Calculated properties

According to PBE, the (110) surface plane of zinc-blende AlSb (15.4 Å thick film) has an average distance from each atom to its closest neighbor of 2.686 Å, a vertical distance between the film's topmost and bottommost nuclei of 13.75 Å and a minimum nearest-neighbour distance of 2.664 Å.

According to PBEsol, a substitutional As impurity at the Si site (14-fold site) in monoclinic ordered Zr0.5Ti0.5GeSi in No. 5 (substituted fraction x = 1/12) has a ΔE_sub of -0.31 eV.

At the WC level, the (100) surface plane of tetragonal Fe2As in No. 129 (5.4 Å thick film) shows a mean density of states in a window of roughly ±0.2 eV centred on E_F of 1.013 states/eV per atom, a spin polarization near the Fermi level of -43.04 % and a maximum site-projected spin moment of 2.374 Bohr magnetons.

At the PBE level, the (100) surface of ZnO in P42/mnm (11.2 Å film) shows an average distance from each atom to its closest neighbor of 1.931 Å, a vertical distance between the film's topmost and bottommost nuclei of 9.021 Å and a minimum nearest-neighbour distance of 1.871 Å.